First-principles data

Co2PtNiSi4 (Pm), biaxial ε_∥ = +2%, (010) plane
functional: PET-OMat-S (machine-learned potential)
strain energy E_s: 4.853 meV/atom
avg. in-plane stress (+ = tension): 3.090 GPa

Pb2ZrSnO6 (I4mm), +0.5% biaxial strain in the (001) plane
functional: MACE-MPA-0 (machine-learned potential)
strain energy E_s: 0.489 meV/atom
avg. in-plane stress (+ = tension): 1.070 GPa

PbSnSSe (P4/mmm), +2% uniaxial strain along [110]
functional: PET-OMat-S (machine-learned potential)
strain energy E_s: 3.561 meV/atom
σ (uniaxial, tension positive): 2.014 GPa

MgSn2O3, nanosheet, uniaxially strained by +2% along a shortest lattice vector
functional: DFT-r2SCAN
strain energy E_s: 3.735 meV/atom
2D uniaxial stress σ (positive in tension): 1.759 N/m

ordered InP0.75As0.25 (R3m), biaxial ε_∥ = +2%, (0001) plane
functional: PBE+D3(BJ)
strain energy E_s: 8.193 meV/atom
avg. in-plane stress (+ = tension): 2.391 GPa

K2LiOs2O6 (R-3), -0.8% uniaxial strain along [0001]
functional: SevenNet-l3i5 (machine-learned potential)
strain energy E_s: 0.290 meV/atom
σ (uniaxial, tension positive): -0.820 GPa

Cu2O (Pn-3m), +1.2% biaxial strain in the (111) plane
functional: DFT-PBEsol
strain energy E_s: 0.207 meV/atom
avg. in-plane stress (+ = tension): 0.271 GPa

ordered Cd0.5Hg0.5Se0.5Te0.5 (Pmm2), +5.4% shear deformation between [001] and [010]
functional: DFT-r2SCAN
strain energy E_s: 5.712 meV/atom
stress in shear: 1.059 GPa

MnTe (Cmcm), +4.5% biaxial strain parallel to (001), zero out-of-plane strain
functional: CHGNet 0.3.0 (machine-learned potential)
remark: doubtful
strain energy E_s: 32.05 meV/atom
avg. in-plane stress (+ = tension): 4.356 GPa

Ti2RuAl3 (I-4m2), +2.4% biaxial strain parallel to (001), zero out-of-plane strain
functional: PET-OMat-S (machine-learned potential)
strain energy E_s: 14.50 meV/atom
avg. in-plane stress (+ = tension): 6.018 GPa

Ba2ZrTiO6 (P4/mmm), +3% biaxial strain in the (001) plane
functional: DFT-PBEsol
remark: doubtful
strain energy E_s: 24.17 meV/atom

ordered ZnS0.5Se0.5 (P3m1), ε_[11-20] = +2%, uniaxial
functional: DFT (LDA)
strain energy E_s: 2.167 meV/atom
σ (uniaxial, tension positive): 1.796 GPa